Simulation summary

Crystal, Space group, System, Method, Remark, Result
orthorhombic GaIn3Se3Te, "Pmn21, No. 31", "neutral antisite Ga on the Se sublattice (GaSe) (site 3 of 3), supercell size: 32 atoms", DFT (LDA), "doubtful: the moment doesn't fit the electron count, so bands are partly filled on this k-mesh", net spin moment of the cell 0.675 μB; largest spin moment on one atom 0.212 μB
WRh4Pt4, I4/mmm, "(001) surface, 5.8 Å film", DFT (LDA), doubtful: it includes the strain energy of another functional's geometry, surface energy 3.2 J/m²
monoclinic ordered In0.4Al0.6P, "C2, No. 5", "(1 0 0)-oriented surface, 13.3 Å thick film", HSEsol, -, theoretical band gap 1.7 eV
As2Zr3, -, "(001) surface slab, around 10 angstroms thick, outermost zirconium swapped out for titanium", DFT-PBEsol, -, density of states within about 0.2 eV of the Fermi level 0.814 states/eV per atom; spin polarisation near the Fermi level -2.46 %; largest spin moment on one atom 0.225 μB
cubic PdPtZr6, "Pm-3, No. 200", "neutral Pt monovacancy (VPt), vs. pure elements, 32 atoms/cell", DFT-r2SCAN, -, defect formation energy 5.1 eV
FeAl, Pm-3m, "Pt substituting for Fe, 25% Pt", DFT-PBEsol, -, density of states within about 0.4 eV of the Fermi level 0.856 states/eV per atom; spin polarisation near the Fermi level -39.13 %; net spin moment of the cell 1.077 μB; largest spin moment on one atom 0.401 μB
RbScTe2, P63/mmc, "neutral Sc vacancy, 32-atom cell", DFT (LDA), -, largest spin moment on one atom 0.075 μB
tetragonal As2IrLaPd, "P4/nmm, No. 129", "Sn replacing As (SnAs) (5-fold site), on 1 of 16 sublattice sites", DFT-HSE06, doubtful: it includes the strain energy of another functional's geometry, substitution energy 0.5 eV
monoclinic AsRuSe, "P21, No. 4", "(0 0 1)-oriented surface, 8.5 Å thick film", DFT-HSE06, -, theoretical band gap 0.0 eV
trigonal Ir2Ni3Ru5, "P3m1, No. 156", -, DFT-HSE06, doubtful, energy of formation 0.0 eV per atom
monoclinic CaPbSe4Sr2, "P2/m, No. 10", -, DFT-r2SCAN, -, energy of formation -1.9 eV per atom
tetragonal IN3Rb2, "P4/mbm, No. 127", "(1 0 0)-oriented surface, 6.2 Å thick film", MS1, -, electron affinity 1.0 eV
monoclinic NbPt2Se3Te3, "Cm, No. 8", -, rev-vdW-DF2, -, energy of formation -0.4 eV per atom
monoclinic Ag7In3, "C2/m, No. 12", "(1 0 0)-oriented surface, 7.3 Å thick film", BEEF-vdW, doubtful: it includes the strain energy of another functional's geometry, surface energy 0.6 J/m²
tetragonal AlSi2Ta5, "I4/mcm, No. 140", -, PET-OMAD-S (machine-learned potential), -, elastic constant C44 108.4 GPa; Poisson's ratio (Hill average) 0.253
monoclinic Co2Cu2Ni3Ru, "C2/m, No. 12", -, DFT-r2SCAN, -, net moment 0.9 μB per atom